Simulation summary

wurtzite-structure GaN containing 8.33 at.% calcium and 8.33 at.% silicon relative to total cations, (0001) film at 0% biaxial strain, one quasi-random Ga40Ca4Si4N48 cell, single domain by DFT-LDA (remark: the same calculation in r2SCAN+rVV10 missed its lab check) → effective d33 of a film clamped by its substrate, along the film normal 2.44 pm/V